monoclinic HfO2 (space group P21/c), interstitial Ir, net spin 2 μB at charge +5 and 1 μB at charge +4 by HISS (remark: an unsure charge correction; the host itself traps this carrier about as well; this method missed its lab check) => (5+/4+) level relative to the valence band maximum 0.31 eV, (5+/4+) level's depth below the conduction band minimum 6.27 eV